First-principles data

bare Si(001) slab with the (2×1) reconstruction, band of the rock of SiH3 bonded to Si (mixed with the antisymmetric Si-C stretch of C bonded to four Si; rock of SiH2 bonded to C and Si; the higher in wavenumber of 2 such; one mode per cell) at the reacting site after the step Si2H6(g) → Si2H5* + H* (at the two atoms of one dimer (bare Si and bare C)), supercell cross-section 2.4 nm² by GGA-PBEsol (remark: not checked against measurements; the product may have lower forms; less sure, as it couples to atoms that were held) → out-of-plane IR intensity per cell 0.2 km/mol
AlN(10-10), with one NH2 on each top Al and one H on each top N, band of the scissor of NH2 bonded to Al and Hf (mixed with the scissor of NH2 bonded to Al; one mode per cell) at the reacting site after the step N-H* + HfCl4 → N-HfCl3* + HCl, 0.9 nm² cell by GGA-PBEsol (remark: not checked against measurements; the product may have lower forms; rough, from few k-points) → IR intensity per cell summed over both in-plane directions 31 km/mol